DFT results

Formula  Symmetry  System  Theory  γ_surf [J m⁻²]
Sr2NiPd3(11-23)  R-3m, #166  spin polarisation off  r²SCAN  1.0
Mn3Ni4Ge(201)  P4/mmm, #123  -  r²SCAN  1.6